Calculated properties

Calculations on TiMoN in I-4m2 with r2SCAN yield a density of states within about 0.2 eV of the Fermi level of 0.487 states/eV per atom.
Calculations on Al$_3$Ir in #187 with PBE yield a density of states within about 0.2 eV of the Fermi level of 0.418 states/eV per atom, a shear modulus (Hill average) of 33.17 GPa, a Young's modulus (Hill average) of 90.65 GPa, a Poisson's ratio (Hill average) of 0.366, a longitudinal speed of sound in a polycrystal of 4.632 km/s and a transverse speed of sound in a polycrystal of 2.127 km/s.